gas-phase dissociative ionization e⁻ + SiHEt3 → SiHEt2⁺ + C2H5 + 2 e⁻ / B2GP-PLYP-D3(BJ)//ωB97X-D3(BJ) (remark: not checked against measurements) / thermodynamic threshold energy at 0 K 10.13 eV
gas-phase ion-pair formation e⁻ + GaH2(NHtBu) → GaH2⁻ + NHtBu⁺ (rearranged) + e⁻ / PBE0-D3(BJ)//ωB97X-D3(BJ) (remark: not checked against measurements) / thermodynamic threshold energy at 0 K 7.41 eV
the gas-phase dissociative ionization e⁻ + C4F10 → n-C4F9⁺ + F + 2 e⁻, parent molecule: decafluorobutane / ωB97M-V//ωB97X-D3(BJ) / thermodynamic threshold energy at 0 K 14.16 eV
electron-attachment-induced NCO loss from gas-phase SiCl(NCO) giving SiCl⁻ / CCSD(T)//ωB97X-D3(BJ) (remark: not checked against measurements) / thermodynamic threshold energy at 0 K 3.50 eV
gas-phase dissociative ionization e⁻ + SnH(vinyl) → SnH⁺ + C2H3 + 2 e⁻ / CCSD(T)//ωB97X-D3(BJ) (remark: not checked against measurements) / thermodynamic threshold energy at 0 K 10.04 eV
the gas-phase dissociative electron attachment e⁻ + RuMeCl2 → RuMeCl⁻ + Cl / B2GP-PLYP-D3(BJ)//ωB97X-D3(BJ) (remark: not checked against measurements) / thermodynamic threshold energy at 0 K 1.49 eV
Br⁺ fragment ion production via e⁻ + MoOBr<sub>4</sub> → MoOBr<sub>3</sub> + Br⁺ + 2e⁻ in the gas phase / B2GP-PLYP-D3(BJ)//ωB97X-D3(BJ) (remark: not checked against measurements) / thermodynamic threshold energy at 0 K 13.29 eV
gas-phase dissociative ionization e⁻ + BF3(NCMe) → BF3 + MeCN⁺ + 2 e⁻, NCMe: acetonitrile / B2GP-PLYP-D3(BJ)//ωB97X-D3(BJ) (remark: not checked against measurements) / thermodynamic threshold energy at 0 K 12.36 eV
the gas-phase dissociative ionization e⁻ + P(OEt) → P + OEt⁺ (rearranged) + 2 e⁻ / r2SCAN-D4//ωB97X-D3(BJ) (remark: not checked against measurements) / thermodynamic threshold energy at 0 K 9.63 eV
gas-phase dissociative ionization e⁻ + TeH(NHMe) → Te(NHMe) + H⁺ + 2 e⁻ / CCSD(T)//ωB97X-D3(BJ) (remark: not checked against measurements) / thermodynamic threshold energy at 0 K 16.19 eV
the gas-phase dissociative electron attachment e⁻ + WOCl4(NCMe) → WCl4(NCMe) + O⁻, NCMe: acetonitrile / PBE0-D3(BJ)//ωB97X-D3(BJ) (remark: not checked against measurements) / thermodynamic threshold energy at 0 K 4.21 eV
gas-phase ion-pair formation e⁻ + TMCTS → C4H15O4Si4⁺ (SMILES C[Si]1O[SiH](C)O[SiH](C)O[SiH](C)O1) + H⁻ + e⁻, parent molecule: 2,4,6,8-tetramethylcyclotetrasiloxane / ωB97M-V//ωB97X-D3(BJ) (remark: not checked against measurements) / thermodynamic threshold energy at 0 K 8.96 eV